[HSE06 (relaxed in HSE06)] one F atom replacing one O atom in a-InGaZnO4 at a reduced density of 4.75 g/cm³, on the O site with neighbors Ga (1.84 Å), Ga (2.02 Å), In (2.25 Å) and Zn (2.35 Å) in the pristine host (remark: a learned potential made the glass; not checked against measurements; one site in one model; includes a lasting rearrangement of the glass): (+1/-1) defect level below the bottom of the conduction band = -0.41 eV
[HSE06 ΔSCF on r2SCAN geometries] α-quartz SiO2 in P3221, Y on Si's site, charge -1, atom: O with 1 Si at 1.57 Å and 1 Y at 2.09 Å, 2.1 Å from the defect (remark: such values missed their lab check): O 1s XPS chemical shift relative to the defect-free host = -2.92 eV
[HSE06] silicon-I, defect pair of a substitutional palladium atom and the hydrogen interstitial, charge 0, spin 1/2, about C1 symmetry, nucleus: H with 1 Pd at 1.66 Å and 1 Si at 1.70 Å, part of the defect, 2.57 Å from the atom with the most spin: weakest principal component of the ¹H hyperfine interaction = -13.6 MHz, ¹H principal hyperfine coupling constant (intermediate in magnitude) = -18.8 MHz, strongest principal component of the ¹H hyperfine interaction = -25.0 MHz
[transition-state theory on rev-vdW-DF2//r2SCAN+rVV10] clean Ru(0001), reaction [C2H5O]* + Hf(NEtMe)4 → NEtMe* + [C2H5O]Hf(NEtMe)3 (Hf(NEtMe)4 = tetrakis(ethylmethylamido)hafnium) at a full inhibitor layer of ethanol (bound by EtOH → C2H5O* + ½ H2; 5.7 per nm²), surface cell area 1.57 nm², p = 10 Pa (remark: not checked against measurements; an unconfirmed saddle; the separated products may be too high; with estimated vibrations): log10 of the net turnover frequency in s⁻¹ at 150 °C, neglecting competing reactions = -27.7, log10 of the net turnover frequency in s⁻¹ at 250 °C, neglecting competing reactions = -23.7, log10 of the net turnover frequency in s⁻¹ at 350 °C, neglecting competing reactions = -21.0